Calculated properties

We ran DFT (r2SCAN) on Ni5Ge4Si (space group P21/c) and found that its net magnetic moment μ is 0.0 μB per atom.